Calculated properties

Task: estimate the PBE0-D3(BJ)/SMD//B3LYP-D4 with no outer waters result for the conversion of [NbO(C2H4NO2)(OH)2(H2O)] to [NbO(C2H4NO2)(C2H5NO2)(OH)2] in water with uptake of C2H5NO2 and release of H2O (ligand, in any protonation state: glycinate) (remark: not checked against measurements, and ωB97M-V/SMD's mean absolute error on binding constants is 9.3 log units).
Answer: base-10 logarithm of the equilibrium constant at 25 °C 1.5

Task: estimate the r2SCAN+rVV10//rev-vdW-DF2 result for the reaction Ni(Cp)* → Ni(cyclo[CCHCHCHCH])* + H* on Si-terminated NiSi2(111) precovered with 15.6 Ni per nm² (supercell area of 1.15 nm²) (remark: this method puts whole depositions too far uphill).
Answer: ΔE of reaction with adsorbates at infinite separation 0.75 eV

Task: estimate the rev-vdW-DF2 result for the reaction AlH2(hfac)* → AlH(hfac)* + H* on Al/Cu-terminated θ-CuAl2(101) (hfac: hexafluoroacetylacetonate) (remark: this method puts whole depositions too far uphill).
Answer: ΔE of reaction with adsorbates at infinite separation -0.33 eV

Task: estimate the optB88-vdW//rev-vdW-DF2 result for dissociation of adsorbed Ti(CH3)Cl3 into adsorbed TiCl3 and CH3 on the Si-terminated (111) surface of C54 TiSi2 carrying 17.6 Ti atoms per nm² (supercell area of 1.36 nm²) (remark: the same calculation in rev-vdW-DF2 missed its lab check on clean surfaces' barriers).
Answer: transition-state level on the energy profile, with the gas-phase reactant as zero -4.78 eV

Q: What does r²SCAN give for an O atom (bonded to 3 In and 1 Ga; 2.95 Å from the defect) at interstitial H (charge +1; as a hydroxyl; nearest metals Ga at 2.2 Å, In at 2.6 Å, In at 2.6 Å, In at 2.7 Å and In at 2.7 Å) in amorphous oxide of In and Ga in the atomic ratio 3:1 (remark: not checked against measurements; a learned potential made the glass; without the cell's charged background, about 0.2 eV higher per unit of positive charge; with the core hole its sign may differ)?
A: The initial-state chemical shift of the O 1s binding energy from its mean in the defect-free film is 0.16 eV and the initial-state contribution to the O 1s binding energy shift, referenced to the same atom with no defect present is 0.20 eV.

Task: estimate the PBE0-D3(BJ)//ωB97X-D3(BJ) result for the gas-phase dissociative electron attachment e⁻ + YCl2(OSiMe3) → YCl2⁻ + OSiMe3 (remark: not checked against measurements).
Answer: thermodynamic threshold (T = 0 K) 4.27 eV

Q: What does RPBE on r2SCAN geometries give for vacancy-assisted Sb migration in dinickel silicide (Ni2Si) [Pnma] (solute Sb substituted for Ni plus an Ni vacancy as the starting pair, whose minimum-energy configuration has Sb on the Si site, b < a < c) (remark: not checked against measurements; the host rearranges differently round the pair and the lone vacancy)?
A: The impurity–vacancy binding energy (positive if attractive) is 0.66 eV.

Q: What does r²SCAN give for La/H co-substituted polar orthorhombic HfO2, La at 6.25% of the cation sublattice and H at 3.12% of the anion sublattice (zero stress, single Hf30La2O62H2 SQS, lowest-energy unconstrained switching path found, 32 f.u. reversed) (remark: not checked against measurements)?
A: The polarization reversal barrier is 44.7 meV per formula unit.

Q: What does HSE06 ΔSCF on r2SCAN+rVV10 geometries give for an O atom (bonded to O, and to Ga of the surface) of intact adsorbed O2 on clean (10-10) surface of GaN (coverage = 1.01/nm2) (remark: its lab check passed, but had no case like this; less sure, as electrons probably drifted into a level that the hole pulls down)?
A: The O 1s binding energy (referenced to the vacuum level of the adsorbate-free surface, calibrated to one measured line) is 535.96 eV.

Task: estimate the rev-vdW-DF2 result for Si2H6 on Ni/Si-terminated NiSi(111) + 1.9 Me-amd/nm² precoverage (1.54 nm² cell, Me-amd: N,N'-dimethylacetamidinate) (remark: this method missed its lab check on clean surfaces; an adsorbed state may be short-lived; the search may have missed a lower arrangement of the layer).
Answer: E_ads (negative if bound) -0.48 eV

Task: estimate the rev-vdW-DF2 on r2SCAN+rVV10 geometries result for one Ne atom in amorphous LaAlO3 (remark: not checked against measurements; a learned potential made the glass; in some cells a structure isn't fully relaxed, or a lower site may be missing).
Answer: E_sol (most stable site, vs. free gas, < 0 if bound, median of 5 cells) 0.45 eV

Task: estimate the ωB97M-V//ωB97X-D3(BJ) result for the gas-phase ion-pair formation e⁻ + NbCl5(OMe2) → NbCl4(OMe2)⁺ + Cl⁻ + e⁻ (remark: not checked against measurements).
Answer: thermodynamic threshold (T = 0 K) 6.59 eV

Q: What does HSE06 on r2SCAN geometries give for a Ga atom (bonded to 4 O at 1.82 to 1.90 Å) in amorphous oxide of Ga and Zn in the atomic ratio 1:2 (quenched structure 4, no defects) (remark: such values missed their lab check; a learned potential made the glass)?
A: The ⁷¹Ga quadrupolar coupling constant C_Q is 22.1 MHz.

Q: What does r²SCAN give for He migration by the interstitial mechanism in alpha-Ti [P63/mmc] (path: the lowest for long-range travel) (remark: a rival form or path lies close; the same calculation in PBEsol missed its lab check)?
A: The migration volume (positive if pressure raises the barrier) is 0.1 Å^3, the rate of change of the diffusion barrier with equibiaxial tensile strain in the (001) plane is -27 meV/%, the min. dE_m/dε over orientations (uniaxial stress ∥ [100], tensile ε > 0) is -17 meV/% and the largest (most positive) strain coefficient of the migration energy among orientations, under uniaxial tension along [100] is 8 meV/%.

Q: What does r²SCAN give for an O atom (bonded to 2 Ga and 1 Zn; 2.06 Å from the defect) at an O vacancy (charge +2; the missing O was bonded to 1 In, 1 Ga and 2 Zn; nearest metals Ga at 2.2 Å, Zn at 2.2 Å, Zn at 2.3 Å, In at 2.5 Å and Zn at 2.9 Å) in amorphous mixed oxide of indium, gallium and zinc in the atomic proportions 1:3:6 (remark: not checked against measurements; a learned potential made the glass; without the cell's charged background, about 0.2 eV higher per unit of positive charge; with the core hole its sign may differ)?
A: The initial-state chemical shift of the O 1s binding energy from its mean in the defect-free film is 0.63 eV and the initial-state contribution to the O 1s binding energy shift, referenced to the same atom with no defect present is 0.62 eV.

Q: What does G0W0@ωB97X-D3(BJ)//ωB97X-D3(BJ) give for gaseous SnHBr2 (name: dibromohydridotin) (remark: not checked against measurements)?
A: The BE of occupied level 7 (levels counted from the highest, degeneracies grouped) is 12.4 eV, the BE of occupied level 8 (levels counted from the highest, degeneracies grouped) is 12.5 eV, the BE of occupied level 9 (levels counted from the highest, degeneracies grouped) is 12.9 eV, the BE of occupied level 10 (levels counted from the highest, degeneracies grouped) is 16.2 eV, the BE of occupied level 11 (levels counted from the highest, degeneracies grouped) is 16.8 eV and the BE of occupied level 12 (levels counted from the highest, degeneracies grouped) is 24.0 eV.